First-principles data

a-GeS2, reaction S-S + H2O → S-OH + H-S of one molecule with one S-S bond, at one 2.05 Å bond picked as typical, with the attacked S bonded to 1 S and 1 Ge, and the leaving S to 1 S and 1 Ge at an angle of 101° to the bond, in the product | r2SCAN+rVV10 (remark: a learned potential made the glass) | distance of the leaving S from the S under attack: 3.03 angstrom | S–O_mol distance at the attacked S: 1.66 angstrom | separation between the incoming molecule's O and the transferred H: 4.86 angstrom | distance between the leaving-group sulfur and the transferring hydrogen: 1.36 angstrom